Q: What does MACE-MPA-0 (machine-learned potential) give for Nb7Ru (space group Im-3m)?
A: The Voigt–Reuss–Hill shear modulus is 44.40 GPa, the Young's modulus E in the Hill approximation is 124.0 GPa, the second-order elastic constant C11 is 334.7 GPa, the second-order elastic constant C12 is 130.8 GPa, the second-order elastic constant C44 is 23.48 GPa and the polycrystalline Poisson's ratio ν (Hill average) is 0.396.

Task: estimate the AM05 result for VSTe (space group I2_12_12_1).
Answer: total magnetic moment per atom 0.33 μB per atom

Task: estimate the PET-OMat-S (machine-learned potential) result for FeCu7 (space group I4/mmm).
Answer: E_f 0.09 eV per atom

Q: What does r²SCAN give for NbSbTe (space group P4/nmm)?
A: The mean atomic volume is 23.9 Å3/atom.

Task: estimate the MGGAC result for HfPdPb (space group Pnma).
Answer: N(E) within ~0.4 eV of EF 0.510 states/eV per atom

Q: What does r²SCAN give for RbTe3 (space group C2/m) (using the KTe3 cell parameters)?
A: The theoretical electronic band gap is 0.00 eV.

Q: What does r²SCAN give for Y3Sc3Ta2O14 (space group C2)?
A: The average first-shell bond length around the Sc site is 2.226 Å.

Task: estimate the PET-OMat-S (machine-learned potential) result for SnSi4C5 (space group R3m).
Answer: Voigt–Reuss–Hill shear modulus 153.8 GPa, Young's modulus E in the Hill approximation 358.8 GPa, second-order elastic constant C11 391.9 GPa, second-order elastic constant C12 87.02 GPa, second-order elastic constant C13 44.43 GPa and second-order elastic constant C33 477.9 GPa

Task: estimate the HSE06 result for MnPtZn2 (space group P4/mmm) (under 2.5 GPa).
Answer: total magnetic moment per atom 1.07 μB per atom

Task: estimate the r²SCAN result for GaAlSe2 (space group I4/mcm) (+1% equibiaxial strain in (001)).
Answer: mean atomic volume 24.2 Å3/atom

Q: What does PBEsol give for Sc5RhPd4 (space group P4/mmm) (+2% equibiaxial strain in (100)) (remark: doubtful)?
A: The strain-induced change in total energy is 8.021 meV per atom.

Task: estimate the SevenNet-l3i5 (machine-learned potential) result for CsSnTe2 (space group I4/mcm) (remark: without LO-TO splitting).
Answer: highest-frequency Γ mode without LO–TO splitting 113 cm-1

Task: estimate the LDA result for LuPd3 (space group Pm-3m).
Answer: N(E) within ~0.2 eV of EF 0.624 states/eV per atom and average band velocity magnitude at EF 3.954 10⁵ m/s

Q: What does r2SCAN+D3(BJ) give for Cu2Sb2O2SSe (space group P4mm)?
A: The E_f is -0.71 eV per atom.

Q: What does r²SCAN give for Sr4SSe3 (space group Cmmm) (using the Ba4SSe3 cell parameters)?
A: The incompressibility is 20 GPa.

Q: What does PET-MAD-S 1.6 (machine-learned potential) give for K6H4ClF (space group C2/m)?
A: The E_f is -1.04 eV per atom.

Task: estimate the PBEsol result for Ru2Co3Rh (space group Pmm2).
Answer: theoretical electronic band gap 0.00 eV

Q: What does r²SCAN give for SrMgAg2In2 (space group P-3m1) (-0.5% biaxial strain in the (0001) plane)?
A: The mean atomic volume is 24.7 Å3/atom.

Q: What does r²SCAN give for HgSiCl6 (space group R-3)?
A: The E_f is -0.92 eV per atom.

Q: What does PBEsol give for Lu2SbTe (space group Fd-3m) (on the lattice of Y2SbTe)?
A: The mean nearest-neighbor separation is 3.026 Å and the average Lu-site bond length (6 nearest neighbors) is 3.055 Å.

Task: estimate the vdW-DF-C09 result for BaMg2Au2 (space group I4/mmm).
Answer: N(E) within ~0.2 eV of EF 0.468 states/eV per atom

Task: estimate the LDA result for Hf2PdZn (space group Fm-3m).
Answer: N(E) within ~0.2 eV of EF 1.244 states/eV per atom and average band velocity magnitude at EF 3.094 10⁵ m/s

Q: What does PBEsol+SOC give for CsGdO2 (space group P6_3/mmc)?
A: The total magnetic moment per atom is 1.74 μB per atom.

Q: What does rSCAN give for Ti3Pd3Si2Ge (space group P-6) (remark: doubtful: it includes the strain energy of another functional's geometry)?
A: The E_f is -0.81 eV per atom.